With r2SCAN+rVV10, we obtain for BiAl2Se5 in #2 a mean atomic volume of 28.5 Å³ per atom.
With r2SCAN+U, we obtain for Fe3In2GaO9 in #193 a net magnetization of 0.00 μB per atom.
Calculations on Ba3LaWAs5 in #2 with r²SCAN yield a net magnetization of 0.00 μB per atom.
With r2SCAN+rVV10, we obtain for W3RhP2 in #131 a net magnetization of 0.00 μB per atom.
Calculations on In3AsS6 in #2 with r2SCAN+rVV10 yield an E_form of -0.60 eV atom⁻¹.
Calculations on ScV2O6 in #8 with r2SCAN+U yield a shear elastic modulus of 33 GPa and an elastic modulus (E) of 80 GPa.
Calculations on GaCrMoTe4 in #8 with r2SCAN+rVV10 (remark: the magnetic order is undecided) yield a net magnetization of 0.43 μB per atom.
With optB86b-vdW, we obtain for MgZnScAlS5 in #156 a calculated bandgap of 0.37 eV.
With PBEsol, we obtain for Ti2TaVN6 in #99 an E_form of -1.13 eV atom⁻¹.
With r²SCAN, we obtain for Mn3AlN in #221 a mean atomic volume of 12.2 Å³ per atom.
Calculations on gallium monoxide in #58 with HSE06 yield a calculated direct band gap of 3.43 eV.
Calculations on Ru4B in P-6m2 with r²SCAN yield an E_form of -0.09 eV atom⁻¹.
Calculations on Mn2CoB2 in P4/mbm with r²SCAN yield a maximum on-site magnetic moment of 2.78 μB, a spontaneous magnetization of 1.78 T, a magnitude of the spin polarisation of the Fermi-level density of states of 47 % and an energy change from FM to the most stable non-FM ordering of 95 meV per magnetic atom.
Calculations on SnSbTe in P-3m1 with r2SCAN+rVV10 yield a ρ of 6.26 g/cc, a ΔE vs. competing phases of 36 meV per atom, a cohesive energy (E_coh) of 3.07 eV atom⁻¹ and a DOS at EF of 0.09 per eV per atom.
Calculations on NiSnTe3 in Cm with r2SCAN+rVV10 yield a ρ of 6.92 g/cc, a ΔE vs. competing phases of 20 meV per atom, a cohesive energy (E_coh) of 3.42 eV atom⁻¹ and a DOS at EF of 0.39 per eV per atom.
With r²SCAN, we obtain for Nd2Zr3N3 in #12 a mean atomic volume of 17.7 Å³ per atom.
Calculations on the (010) surface plane of Cs2V2As2S in #65 with r2SCAN+rVV10 yield a vacuum work function of 1.71 eV.
With r2SCAN+rVV10, we obtain for CuFe2GeC2O4F12 in #2 an E_form of -2.17 eV atom⁻¹.
With r²SCAN, we obtain for LBO (lithium triborate) in #33 a net magnetization of 0.00 μB per atom.
Calculations on CrTiO4 in #14 with r²SCAN yield an E_form of -2.70 eV atom⁻¹.
With r²SCAN, we obtain for HfMnNiZn2Ge4 in P-4m2 an E_form of -0.16 eV atom⁻¹.
Calculations on Bi2CoO4 in #70 with r²SCAN yield a mean atomic volume of 15.2 Å³ per atom.
Calculations on V4SiAs4 in #59 with r2SCAN+rVV10 yield a mean atomic volume of 14.7 Å³ per atom.
With r²SCAN, we obtain for Mn6GaGe in #187 an E_form of -0.13 eV atom⁻¹.
Calculations on Ga4O3 in #15 with r²SCAN yield an E_form of -1.49 eV atom⁻¹.
Calculations on ThFeAsN in #129 with r²SCAN yield a ρ of 8.63 g/cc, a ΔE vs. competing phases of -95 meV per atom and a cohesive energy (E_coh) of 5.82 eV atom⁻¹.
With PBEsol, we obtain for the (210) surface plane of NaSrNbVO6 in #43 a surface energy of 0.92 J m⁻².
Calculations on B2SF4 in #5 with derived from diffusion Monte Carlo on cohesion (with LDA's fixed nodes) and from the RPA on formation and cohesion (on r2SCAN's orbitals) yield a cohesive-energy deficit in the random-phase approximation (RPA) of 0.33 eV atom⁻¹.
Calculations on PbCuO2 in #74 with r2SCAN+U yield a K0 of 95 GPa.
Calculations on MgCoCuZn2As3 in R3m with r2SCAN+rVV10 yield a maximum on-site magnetic moment of 1.75 μB, a spontaneous magnetization of 0.00 T, a magnitude of the spin polarisation of the Fermi-level density of states of 0.00 % and an energy change from FM to the most stable non-FM ordering of -9 meV per magnetic atom.
Calculations on MnCo3Ga12 in Amm2 (j: 1.1, double counting: fixed, bands: pbesol, kelvin: 600) with PBEsol+DMFT at 600 K with J = 1.1 eV and a fixed double counting yield a magnetic-ion PDOS normalized to the total DOS at the poorer DMFT gap edge (0 when the gap is absent or determined by a wide band) of 0.00 %.
Calculations on NiRh2Sb3 in #194 with r2SCAN+rVV10 yield an E_form of -0.18 eV atom⁻¹.